We ran HSE on SnSc2 (P63/mmc, #194) and found that its lowest q = 0 optical phonon frequency ν_opt (minus sign if imaginary) is 84.06 cm^-1. When PtSn2Ti2S10 (P-3m1, #164) is calculated with rVV10, the formation energy is -0.8 eV atom⁻¹. When Cs3CdH5 (I4/mcm) is calculated with mBEEF, the atomic volume is 27 Å^3/atom. We ran GGA-PBEsol on Sn4PtIr (P4/mmm, #123) and found that its K0 is 120 GPa. When PtPdNa4H4 (Cmmm, #65) is calculated with r²SCAN, the atomic volume is 14 Å^3/atom. When ordered Ge0.7Si0.3 (R3m, #160) (ε_biax = +2.4% in the (11-20) plane, all other strains zero) is calculated with GGA-PBEsol, the lowest q = 0 optical phonon frequency ν_opt (minus sign if imaginary) is 50.72 cm^-1. We ran GGA-PBEsol on Al2GaIn2As5 (I-4m2, #119) (remark: without LO-TO splitting) and found that its top zone-centre optical mode is 364 cm^-1. We ran r²SCAN on GaAgSe2 (R-3m, #166) and found that its formation energy is -0.4 eV atom⁻¹. When GaAgSe2 (I-42d) is measured, the formation enthalpy is -239.4 kJ/mol (298 K, EMF). When SnCl3Br (Pmn21, #31) is calculated with HSE06+D3 (remark: without LO-TO splitting), the top zone-centre optical mode is 391 cm^-1. We ran GGA-PBEsol on Rh2Zn7 (P-31m, #162) (remark: without LO-TO splitting) and found that its top zone-centre optical mode is 203 cm^-1. When PdKRbH2 (I4mm, #107) is calculated with MGGAC, the calculated min. direct gap is 1.516 eV. When PtRh2Co (I-4m2, #119) (keeping the RuRh2Pt lattice) is calculated with MS0, the electronic DOS in a window of about ±0.2 eV centered on the Fermi energy is 1.255 states/eV per atom, the mean Fermi speed is 3.006 10⁵ m/s, the spin polarization ratio near the Fermi energy is -37.38 % and the maximum site-projected spin moment is 2.228 μ_B. We ran r²SCAN on IrW2Ta2 (I4/mmm, #139) and found that its formation energy is -0.2 eV atom⁻¹. When CuAg3 (Pm-3m, #221) is calculated with vdW-DF3-opt1, the electronic DOS in a window of about ±0.2 eV centered on the Fermi energy is 0.264 states/eV per atom. We ran vdW-DF-C09 on Sn3S5Te (P31m, #157) (remark: doubtful: it relaxed to a cell whose proportions differ from the given one's by over 8%) and found that its formation energy is -0.6 eV atom⁻¹. When CGe2Si5 (P3m1, #156) (+2.25% shear deformation between [11-20] and [1-100]) is calculated with r²SCAN, the mean nearest-neighbour distance is 2.219 Å, the minimum first-shell coordination distance d_min of C is 2.016 Å and the longest C–neighbour distance in the first coordination sphere is 2.257 Å.